First-principles data

r2SCAN+rVV10//rev-vdW-DF2 predicts that the reaction TiCl4* → TiCl3* + Cl* on Al-terminated Al3Ti(110) precovered with 17.9 Ti per nm² (1.4 nm² cell) (remark: the same calculation in rev-vdW-DF2 missed its lab check on clean surfaces' barriers; the surface itself rearranges; the program warned about an electronic state; it may split as it lands) has an energy barrier for the surface reaction from the adsorbed initial state of 0.05 eV. r2SCAN+rVV10//rev-vdW-DF2 gives the reaction Mo(CH2CHCH2)Cp(CO)2* → Mo(CH2CHCH2)(CO)2* + (Cp)* on Mo(321) (remark: the same calculation in rev-vdW-DF2 missed its lab check; an adsorbate's ring lies on the surface, and has nearly left its metal) an energy barrier for the surface reaction from the adsorbed initial state of 0.59 eV. rev-vdW-DF2 gives H loss from CH3CH2CHC* to give CH3CHCHC* and H* on the Si-terminated (210) facet of HfSi (axis convention b < c < a) (remark: this method missed its lab check) an energy barrier for the surface reaction from the adsorbed initial state of 0.49 eV. r2SCAN+rVV10//rev-vdW-DF2 predicts that the decomposition of surface-bound Al(CH3)Cl2 to surface-bound AlCl2 and CH3 on aluminum-terminated Ni2Al3(10-11) (remark: the same calculation in rev-vdW-DF2 missed its lab check) has an energy barrier for the surface reaction from the adsorbed initial state of 0.68 eV and a transition-state energy referenced to the vapor-phase reactant of -1.79 eV. RPBE//rev-vdW-DF2 gives the step Si(CH3)2* → SiCH3* + CH3* on the θ phase of CuAl2, (101) facet, Al/Cu-terminated an energy barrier for the surface reaction from the adsorbed initial state of 1.03 eV. optB88-vdW//rev-vdW-DF2 gives the reaction Ni(CH2CHCH2)(Cp)* → Ni(cyclo[CCHCHCHCH])(CH2CHCH2)* + H* on Al/Ni-terminated NiAl(110) precovered with 10.7 H per nm² (simulation cell of 0.94 nm² in the surface plane) (remark: the same calculation in rev-vdW-DF2 missed its lab check on clean surfaces' barriers) an energy barrier for the surface reaction from the adsorbed initial state of 1.13 eV, a transition-state energy referenced to the vapor-phase reactant of 0.46 eV and a transition-state energy relative to that on the clean surface, both referenced to the gas phase of 0.26 eV. optB88-vdW//rev-vdW-DF2 gives SiH2Cl2* dissociation to SiHCl2* and H* on CH3-precovered (10.3 nm⁻²), Si-terminated C54-TiSi2(111) (simulation cell of 1.36 nm² in the surface plane) (remark: the same calculation in rev-vdW-DF2 missed its lab check on clean surfaces' barriers; the surface itself rearranges; the layer rearranges into a lower form than its reference; an adsorbed state may be short-lived; the layer has a lower arrangement that the search missed; counts from the reactant's rearranged layer; may include a further rebuilding of the surface; the barrier may be too low, as DFT didn't follow the whole path) an energy barrier for the surface reaction from the adsorbed initial state of 1.78 eV. RPBE//rev-vdW-DF2 gives the reaction Ta((CH3)3CN)(N(CH3)2)2(NH)* → Ta((CH3)3CN)(N(CH3)2)(NH)* + N(CH3)2* on N-terminated ε-TaN(10-11) an energy barrier for the surface reaction from the adsorbed initial state of 1.05 eV. optB88-vdW//rev-vdW-DF2 predicts that AlH2(dmap)* dissociation to AlH2* + dmap* on Ni(111) (dmap: 1-dimethylamino-2-propoxide) (remark: the same calculation in rev-vdW-DF2 missed its lab check; only an estimate, as no saddle converged; a reactant or product has no intact minimum; further bonds break past the saddle) has an energy barrier for the surface reaction from the adsorbed initial state of 1.66 eV and a transition-state energy referenced to the vapor-phase reactant of -0.71 eV. RPBE//rev-vdW-DF2 predicts that the reaction H2* → 2 H* on Si-terminated MnP-type RhSi(011) (axes b < a < c) precovered with 12.6 Si per nm² (1.58 nm² cell) (remark: the search may have missed a lower arrangement of the layer) has an energy barrier for the surface reaction from the adsorbed initial state of 0.72 eV, a reverse activation barrier from the separately adsorbed products of 1.32 eV, a transition-state energy referenced to the vapor-phase reactant of 0.74 eV and a transition-state energy relative to that on the clean surface, both referenced to the gas phase of 0.34 eV. optB88-vdW//rev-vdW-DF2 predicts that the reaction cyclo[C(CH2CO)CHCHCHCH]* → cyclo[C(CH2C)CHCHCHCH]* + O* on Ir(100) (remark: the same calculation in rev-vdW-DF2 missed its lab check) has an energy barrier for the surface reaction from the adsorbed initial state of 0.88 eV. RPBE//rev-vdW-DF2 predicts that the Mo3Si(110) surface reaction Si3H8* → SiH3SiH2SiH2* + H* (Si-terminated slab, 8.9 at./nm² of preadsorbed Si) (simulation cell of 1.35 nm² in the surface plane) (remark: the reactant is unbound in this method, so this means little) has an energy barrier for the surface reaction from the adsorbed initial state of 0.80 eV.